{"formula": "Sc3Ni2Ga", "sg": "P4/mmm", "xc": "r2SCAN+rVV10", "electronic DOS in a window of about ±0.2 eV centered on the Fermi energy [states/eV per atom]": 0.605}
{"formula": "YPo (001)", "sg": "Fm-3m", "case": "t_film = 6.2 Å", "xc": "r2SCAN+rVV10", "electronic DOS in a window of about ±0.2 eV centered on the Fermi energy [states/eV per atom]": 0.633}
{"formula": "delta′-Ti2N", "sg": "I41/amd", "case": "(101) surface, 14.9 Å film", "xc": "r2SCAN+rVV10", "electronic DOS in a window of about ±0.2 eV centered on the Fermi energy [states/eV per atom]": 0.643}
{"formula": "Au3Sn2 (010)", "sg": "Fdd2", "case": "t_film = 10.4 Å", "xc": "TM", "electronic DOS in a window of about ±0.2 eV centered on the Fermi energy [states/eV per atom]": 0.378}
{"formula": "Cu4Al", "case": "thin (110)-oriented layer, film thickness ~12 Å, {210}-oriented with respect to the parent cubic axes, Ni in place of the outermost Cu", "xc": "HSE06 hybrid DFT", "electronic DOS in a window of about ±0.2 eV centered on the Fermi energy [states/eV per atom]": 0.302}
{"formula": "HfRuGa", "sg": "P-62m", "case": "(10-10) surface, 6.1 Å film", "xc": "TASK", "electronic DOS in a window of about ±0.2 eV centered on the Fermi energy [states/eV per atom]": 0.889}
{"formula": "UPTe (100)", "sg": "I4/mmm", "case": "t_film = 4.0 Å", "xc": "HISS", "electronic DOS in a window of about ±0.2 eV centered on the Fermi energy [states/eV per atom]": 0.222, "spin polarisation near the Fermi level [%]": 75.77, "largest local magnetic moment (spin contribution) [μ_B]": 2.334}
{"formula": "MgHfSn2", "sg": "R-3m", "xc": "HSE12", "electronic DOS in a window of about ±0.2 eV centered on the Fermi energy [states/eV per atom]": 0.303, "mean Fermi velocity ⟨v_F⟩ [10⁵ m/s]": 9.947}
{"formula": "Y5PtZn4 (101)", "sg": "P4/mmm", "case": "t_film = 6.9 Å", "xc": "DFT (PBEsol)", "electronic DOS in a window of about ±0.2 eV centered on the Fermi energy [states/eV per atom]": 1.098}
{"formula": "VCr2 (010)", "sg": "Cmcm", "case": "t_film = 6.1 Å", "xc": "DFT (PBEsol)", "electronic DOS in a window of about ±0.2 eV centered on the Fermi energy [states/eV per atom]": 1.090}
{"formula": "Fe3Al2B2 (100)", "sg": "Cmmm", "case": "t_film = 4.3 Å", "xc": "r2SCAN meta-GGA", "electronic DOS in a window of about ±0.2 eV centered on the Fermi energy [states/eV per atom]": 0.637, "spin polarisation near the Fermi level [%]": -44.32, "largest local magnetic moment (spin contribution) [μ_B]": 2.923}
{"formula": "MgNbCo2", "case": "(110) film, about 9 Å thick, with Ir for the outermost Co", "xc": "r2SCAN meta-GGA", "electronic DOS in a window of about ±0.2 eV centered on the Fermi energy [states/eV per atom]": 0.534}